Computed values

RPBE//r2SCAN+rVV10 gives the reaction AsH2C(CH3)3(g) → AsHC(CH3)3* + H* (dissociative adsorption; AsHC(CH3)3 goes to the In atom and H to the P atom) at two top atoms that surface each other across a trough (bare In and bare P) on bare InP(110) (1.47 nm² surface cell) (remark: r2SCAN+rVV10 missed its lab check on barriers) an E<sub>act</sub> (adsorbed reactants → TS) of 0.42 eV, an energy of the transition state with respect to the infinitely separated reactants of 0.30 eV and an energy barrier in the reverse direction of 0.31 eV.
HSE06 on r2SCAN geometries gives an O atom (of a hydroxyl; neighbours Zn at 1.98 Å (which has 4 O), In at 2.28 Å (5 O); H at 0.987 Å; 0.99 Å from the defect) at interstitial H (charge +1; as a hydroxyl; nearest metals Zn at 2.3 Å, In at 2.7 Å, Zn at 2.7 Å, Zn at 2.8 Å and In at 2.8 Å) in amorphous indium-zinc oxide (1:3 In:Zn) (remark: such values missed their lab check; a learned potential made the glass) a ¹⁷O NMR quadrupolar coupling parameter C_Q of -4.94 MHz and a η (EFG) of 0.30.
r2SCAN predicts that F on O's site in amorphous InGaZnO4 of low density (5.53 g/cm³) (at an O site originally bonded to Ga at 1.81 Å, Ga at 1.90 Å, In at 2.14 Å, Fermi level at the conduction band minimum, against ½F2 and ½O2) (remark: a learned potential made the glass; not checked against measurements; one site in one model) has an E<sub>form</sub>, charge state +1 of -1.38 eV.
HSE06 predicts that a Mn dopant on a Si site in 4H-SiC (at the h site of Si, total magnetic moment 2 μ_B for q = +1 and 3 μ_B for q = 0) (remark: such values missed their lab check) has an E(q = +1, R<sub>eq</sub> of q = 0) − E(q = +1, R<sub>eq</sub> of q = +1) of 0.36 eV, an electron–phonon coupling strength (Huang–Rhys factor) in charge state +1, from the geometry of charge state 0 of 5.2, an effective mode energy in charge state +1, one-dimensional +1/0 configuration coordinate of 60 meV, an E(q = 0, R<sub>eq</sub> of q = +1) − E(q = 0, R<sub>eq</sub> of q = 0) of 0.40 eV, an electron–phonon coupling strength (Huang–Rhys factor) in charge state 0, from the geometry of charge state +1 of 5.6 and an effective mode energy in charge state 0, one-dimensional +1/0 configuration coordinate of 64 meV.
r2SCAN gives O-vacancy defect near the interface of an amorphous SiO<sub>2</sub> film on amorphous InGaZnO<sub>4</sub> (5.5 Å into the amorphous SiO2 from interface 1, total charge 0, reaction: Si-Si + H2 → Si-H + H-Si) (remark: one path at one site in one model; may include a change elsewhere in the stack; only H's modes are counted; not checked against measurements) a ZPE correction to the forward barrier (H) of 0.053 eV, a zero-point correction to the forward migration or reaction barrier for ²H of 0.038 eV, a zero-point shift of the backward barrier, protium of -0.103 eV, a change in reverse barrier height due to zero-point energy, D case of -0.073 eV, a ZPE(final state) − ZPE(initial state), H isotope of 0.157 eV and a ZPE(final state) − ZPE(initial state), D isotope of 0.111 eV.
PW6B95-D3(BJ)//ωB97X-D3(BJ) predicts that the gas-phase ligand exchange MoO2F2 + AlH3 → MoH(O)2F + AlH2F (remark: not checked against measurements) has an enthalpy change from reactants to products at 298 K of -62.4 kJ mol⁻¹.
HSE06 + Boltzmann transport with a constant mean free path predicts that the Sr-Zn compound SrZn<sub>5</sub> in Pnma, no. 62 (r2SCAN-relaxed structure, b < c < a) (remark: the same calculation in r2SCAN missed its lab check; a component's sign depends on the scattering that is assumed) has a low-field Hall coefficient R<sub>0</sub> for H ∥ a at T = 295 K of 4.31 ×10⁻¹⁰ m³/C, a low-field ordinary Hall constant at 295 K for a field applied along the b direction (positive if hole-like) of 3.15 ×10⁻¹⁰ m³/C, an ordinary part of the weak-field Hall coefficient at 295 K for H//c (R<sub>H</sub> < 0 if electron-like) of 4.95 ×10⁻¹⁰ m³/C and a low-field ordinary Hall constant at 295 K, averaged over field directions (positive if hole-like) of 4.14 ×10⁻¹⁰ m³/C.
RPBE//r2SCAN+rVV10 predicts that the reaction Al* + 3 F* + 2 SiH4(g) → Al vacancy + AlH2F(g) + 2 SiH3F(g) at a top Al atom (originally bonded to 3 F and 3 O) on fluorinated α-phase Al<sub>2</sub>O<sub>3</sub>(0001) with 10.2 F per square nanometre (with surface reconstruction, 1.37 nm² surface cell) (remark: r2SCAN+rVV10 missed its lab check on which materials etch; the starting site has a lower form; the surface has many rebuilt forms, and lower ones may exist) has a total reaction energy per atom removed of 3.99 eV.
B3LYP-D4/C-PCM with no outer waters gives aqueous [As(H3SiO4)(OH)2] (trigonal pyramidal, singlet, ligand bound by 1 O, protonated at O ×3; ligand, in any protonation state: silicate) a harmonic wavenumber of the highest-frequency mode of 3811 cm⁻¹.
PBE0-D3(BJ)//ωB97X-D3(BJ) gives the gas-phase ion-pair formation e⁻ + HfO → Hf⁺ + O⁻ + e⁻ (remark: not checked against measurements; includes a large, rough spin-orbit shift; an atom's spin-orbit lowering may be too small) a thermochemical onset at 0 K of 13.37 eV.
LDA on rescaled PBEsol geometries predicts that the A step, running along a close-packed direction and exposing a square microfacet, on N-terminated (111) terraces of titanium nitride (TiN) in Fm-3m, no. 225 ((335) vicinal, 9.5 Å terraces, step height 1 layer, no reconstruction, 2nd-lowest-energy edge termination (PBEsol, midpoint μ), min. CN = 3 at Ti, N deficit 1.3 atoms/period vs bulk + terraces) (remark: such dipoles came out smaller than the few measured ones) has a step-edge dipole p<sub>step</sub> per unit cell along the step (positive if the work function drops) of 2.012 D.
PBEsol predicts that Na on Ga's site in α-Ga2O3 in R-3c (charge -2) has a separation between the sodium atom and each of its 3 nearest oxygen atoms of 2.10 Å, a Na–O bond-stretching stiffness for each of the 3 O atoms closest to Na of 5.2 eV/Å², a Na–O distance (4th to 6th nearest O atoms) of 2.27 Å and a radial spring constant between sodium and the 4th to 6th closest oxygen atoms of 1.7 eV/Å².
r2SCAN gives a Zn atom (bonded to 4 O; 2.52 Å from the defect) at interstitial H (charge +1; as a hydroxyl; nearest metals Zn at 2.5 Å, Zn at 2.5 Å, Zn at 2.5 Å, Zn at 2.6 Å and Zn at 2.7 Å) in amorphous indium-zinc oxide (1:5 In:Zn) (remark: such values missed their lab check; a learned potential made the glass) a zinc-67 quadrupolar coupling C_Q of 10.7 MHz and a η (EFG) of 0.47.
harmonic transition-state theory on rev-vdW-DF2 gives the surface reaction MoO(N(CH<sub>3</sub>)<sub>2</sub>)(ads) → MoO(ads) + N(CH<sub>3</sub>)<sub>2</sub>(ads) on Mo(110) (remark: this method missed its lab check on barriers; no saddle, as the path falls straight to the products) a log10 of the forward rate coefficient in s⁻¹ at 200 °C of 7.4, a log10 of the forward rate coefficient in s⁻¹ at 300 °C of 8.3, a log10 of the forward rate coefficient in s⁻¹ at 400 °C of 8.9 and a 300 °C reverse rate constant per site at unit coverages, log10(k/s⁻¹) of 11.1.
TASK predicts that a threefold-coordinated Ge atom with one dangling bond and three Ge neighbours, near the interface between GeO<sub>2</sub> and Ge(111) (z = 1.0 Å into Ge, with z = 0 at interface 1) (remark: one site in one model; the same calculation in HSE06 failed its lab check on Si and SiC) has an E<sub>t</sub> − E<sub>v</sub> (0/-1), Ge of 0.03 eV.
HSE06 ΔSCF on r2SCAN geometries predicts that a Si-on-N antisite defect neighboring a Si-on-N antisite defect in beta-Si<sub>3</sub>N<sub>4</sub> in P6<sub>3</sub>/m, no. 176 (charge 0, on the N site with 3 Si at 1.73 Å, atom: N with 3 Si at 1.76 Å, 3.1 Å from the defect) (remark: such values missed their lab check) has a N 1s XPS chemical shift vs. the equivalent site in the defect-free crystal of 0.35 eV and a N 1s XPS chemical shift vs. the mean of all nitrogen sites in the defect-free crystal of 0.05 eV.
B3LYP-D4/C-PCM predicts that the first transition state in the aqueous cleavage of the Ge-Si bond of Ge(SiH3)F2-SiH3 (a cluster model of SiGe) by F⁻ (3 further explicit waters, etchant at 1 mol/L, associative path; at this point: Ge-F forms) has a Ge–Si(leaving group) distance of 2.395 Å, an absolute value of the imaginary frequency of 46 cm⁻¹, a Ge-F distance (forming bond) of 3.372 Å and an angle θ between the incipient bond and the bond to the leaving group (LG) of 83 deg.
optB88-vdW//rev-vdW-DF2 gives the reaction Ru(CH2CHCHCH2)(PhEt)* → Ru(cyclo[C(CHCH3)CHCHCHCHCH])(CH2CHCHCH2)* + H* on Ru(0001) precovered with 3.8 NH per nm² (1.59 nm² cell, PhEt: ethylbenzene) (remark: the same calculation in rev-vdW-DF2 missed its lab check on clean surfaces' barriers) an activation energy from the adsorbed reactant of 0.17 eV, an E<sub>TS</sub> − E(gas-phase reactant) of -1.86 eV and an E<sub>TS</sub>(covered) − E<sub>TS</sub>(clean), both relative to the gas phase of 0.88 eV.
LAK on r2SCAN geometries gives an O atom (bonded to 1 In and 3 Zn; to 3 Zn without the defect; 3.99 Å from the defect) at an O vacancy (charge +2; the missing O was bonded to 1 In, 1 Ga and 2 Zn; nearest metals Ga at 2.0 Å, Zn at 2.1 Å, Zn at 2.6 Å, In at 2.7 Å and Zn at 3.2 Å) in a-InGaZnO (In:Ga:Zn = 1:1:4) (remark: such values missed their lab check; a learned potential made the glass; includes a lasting rearrangement of the glass; the sign means little, as η is near 1) a ¹⁷O NMR quadrupolar coupling parameter C_Q of 1.88 MHz.
HSE06//r2SCAN+rVV10 predicts that the removal of one surface atom as H2O(g) on fluorinated wurtzite ZnO(0001) surface with 5.6 bridging F atoms per nm², following uptake of 3.7 HF molecules per nm² (surface unit cell of 1.08 nm²) (remark: not checked against measurements; a rebuilt layer, which a real surface needn't reach; an upper bound; the polar slab has an unscreened field) has a removal energy of the most easily removed site found, with surface species providing any ligands of 1.90 eV.
r2SCAN+rVV10 gives perovskite SrTiO<sub>3</sub> with 1 Ti replaced by Zr in a supercell of 4 formula units ((001) epilayer with 0% biaxial strain, sp. gr. P1) (remark: not checked against measurements; for one orientation of the dopants) a Zr effective coordination number of 6, a max. Zr displacement from ideal site of 0.04 Å, an average Ti–ligand bond length of 1.949 Å, a length of the shortest bond to any titanium atom of 1.856 Å, a Ti effective coordination number of 5.6 and a max. Ti displacement from ideal site of 0.14 Å.
r2SCAN predicts that the P21/c monoclinic phase of HfO<sub>2</sub> with Ga dopants on 12.5% of cation sites and Ta co-dopants on 12.5% (σ = 0, single SQS configuration, Hf<sub>24</sub>Ga<sub>4</sub>Ta<sub>4</sub>O<sub>64</sub>) (remark: not checked against measurements) has a tr(ε<sub>∞</sub>)/3 of 4.64.
ωB97M-V//ωB97X-D3(BJ) gives the gas-phase dissociative ionization e⁻ + GeH2(iBu) → GeH(iBu) + H⁺ + 2 e⁻ (remark: not checked against measurements) a thermochemical onset at 0 K of 15.76 eV.
optB88-vdW//rev-vdW-DF2 predicts that SiH<sub>4</sub> on Rh(111) in the presence of preadsorbed acac (1.9 ligands/nm²) (1.57 nm² cell, acac: acetylacetonate) (remark: the same calculation in rev-vdW-DF2 missed its lab check on clean surfaces; an adsorbed state may be short-lived; it may split as it lands) has an adsorption energy, with more negative values meaning stronger binding of -0.48 eV.